At the rSCAN level, a sheet of ZrSn3S8 (-2.4% biaxial strain in its plane) shows an ionisation energy of 6.86 eV.
At the LDA level, a 2D sheet of tin magnesium oxide (SnMgO2) (+2% biaxial strain in its plane) (remark: doubtful: it relaxed to a cell whose proportions differ from the given one's by over 8%) shows an ionisation energy of 5.03 eV.
At the r²SCAN level, vanadium tungsten nitride (V3W4N7) (space group P3m1, #156) (-0.8% uniaxial strain along [0001]) shows a cell volume per atom of 9.5 Å3/atom.
At the GGA-PBE level, HfZrSi2O8 (space group I-4, #82) shows a total (electronic + ionic) dielectric constant of 15.7.